{"formula": "hafnium palladium arsenide (Hf2PdAs4)", "sg": "P-4m2, tetragonal", "xc": "r²SCAN", "density [g/cm3]": 9.739, "avg. NN distance r_NN [Å]": 2.615, "cell parameter a [Å]": 3.756, "lattice parameter c [Å]": 9.224, "average of the 4 shortest interatomic distances from the Pd site [Å]": 2.467}
{"formula": "intermetallic Fe3Ni", "sg": "Cmmm, orthorhombic", "xc": "r²SCAN", "density [g/cm3]": 8.199, "avg. NN distance r_NN [Å]": 2.436, "cell parameter a [Å]": 2.982, "b-axis length [Å]": 3.928, "lattice parameter c [Å]": 7.823, "min. NN distance for Ni [Å]": 2.427}
{"formula": "O", "sg": "P41212, tetragonal", "case": "at 4 GPa", "xc": "rVV10", "density [g/cm3]": 2.034, "observed": "O2 (solid) at ambient pressure: density 1.36 g/cm³"}
{"formula": "Zr4N4BrClI2", "sg": "C2", "xc": "HSE06+D3", "density [g/cm3]": 4.660, "avg. NN distance r_NN [Å]": 2.364}
{"formula": "iron nickel palladium telluride (Fe2NiPdTe8)", "sg": "C2/m, monoclinic", "xc": "GGA-PBEsol", "density [g/cm3]": 8.031, "avg. NN distance r_NN [Å]": 2.536, "cell parameter a [Å]": 10.66, "b-axis length [Å]": 7.593, "lattice parameter c [Å]": 8.450, "angle between the a and c axes of the conventional cell [°]": 128.3}
{"formula": "Eu2Pd2Ag", "sg": "C2/c", "xc": "GGA-PBEsol", "density [g/cm3]": 9.474, "avg. NN distance r_NN [Å]": 2.810, "cell parameter a [Å]": 9.856, "b-axis length [Å]": 5.602, "lattice parameter c [Å]": 8.229, "angle between the a and c axes of the conventional cell [°]": 105.5}
{"formula": "Heusler TiCo2Sn", "sg": "Fm-3m", "case": "-1.5% biaxial strain in the (110) plane", "xc": "GGA-PBEsol", "density [g/cm3]": 8.892, "avg. NN distance r_NN [Å]": 2.557, "shortest Ti–neighbor distance in the first coordination shell [Å]": 2.553, "maximum first-shell Ti–neighbour separation r_max [Å]": 2.615, "lattice strain Δd/d_0 of the (110) planes [%]": 1.199, "observed": "unstrained TiCo2Sn (AlCu2Mn type, Fm-3m): density 8.49 g/cm³ (X-ray density)"}
{"formula": "magnesium zinc mercury selenide (MgZn2HgSe4)", "sg": "Ama2, orthorhombic", "xc": "HSE", "density [g/cm3]": 5.497, "avg. NN distance r_NN [Å]": 2.502, "cell parameter a [Å]": 8.333, "b-axis length [Å]": 8.340, "lattice parameter c [Å]": 11.67}